First-principles data

Calculations on the (010) surface of FeAsTe (P21/c) (9.1 Å film) with SevenNet-l3i5 (machine-learned potential) yield a surface energy per unit area of 0.78 J/m².

Calculations on a (100) slab of AgIBr2 (C2/m) (3.7 Å film) with DFT-PBEsol yield a surface energy per unit area of 0.10 J/m².

With vdW-DF2, we obtain for a (100) slab of Ti7Rh (Immm) (4.6 Å film) (remark: doubtful: it includes the strain energy of another functional's geometry) a surface energy per unit area of 1.81 J/m².

Calculations on the (101) surface of Ba2CaCu2ZnO6 (P4/mmm) (3.7 Å film) with DFT-PBEsol yield a surface energy per unit area of 0.72 J/m².

With hybrid DFT (HSE06), we obtain for a (010) slab of ordered Sr0.5Ca0.5O2 (C2/m) (9.5 Å film) a surface energy per unit area of 0.62 J/m².

With MACE-MPA-0 (machine-learned potential), we obtain for a (001) slab of ScGe2 (Cmcm) (9.4 Å film) a surface energy per unit area of 1.12 J/m².

With DFT (r2SCAN), we obtain for the (100) surface of Zn5Se2Te3 (Imm2) (8.3 Å film) a surface energy per unit area of 0.32 J/m².

With PET-OMAD-S (machine-learned potential), we obtain for a (001) slab of ScIrGa2 (P21/m) (4.8 Å film) a surface energy per unit area of 1.27 J/m².

With PBEsol+U, we obtain for a (001) slab of UPO4Cl (Cmcm) (7.0 Å film) (remark: doubtful: it includes the strain energy of another functional's geometry) a surface energy per unit area of 0.43 J/m².

With MACE-MPA-0 (machine-learned potential), we obtain for the (001) surface of CoNi2 (Immm) (7.3 Å film) a surface energy per unit area of 2.64 J/m².

With hybrid DFT (HSE06), we obtain for a (100) slab of Zr6PtPd (I4/mmm) (7.0 Å film) (remark: doubtful: it includes the strain energy of another functional's geometry) a surface energy per unit area of 1.70 J/m².

With DFT-PBEsol, we obtain for a (311) slab of MoCr (Fd-3m) (3.6 Å film) (remark: doubtful) a surface energy per unit area of 3.32 J/m².

Calculations on a (001) slab of Ni4Al (I4/m) (7.1 Å film) with EAM (force field) yield a surface energy per unit area of 2.11 J/m².

Calculations on a (110) slab of Ba3Mg4La (P4/mmm) (5.9 Å film) with HSEsol (remark: doubtful: it includes the strain energy of another functional's geometry) yield a surface energy per unit area of 0.53 J/m².

With DFT (r2SCAN), we obtain for the (001) surface of Y2Hf2N3 (C2/m) (10.9 Å film) a surface energy per unit area of 1.80 J/m².

Calculations on a (001) slab of CaTiF6 (Fm-3m) (16.5 Å film) with PET-MAD-S 1.6 (machine-learned potential) yield a surface energy per unit area of 0.35 J/m².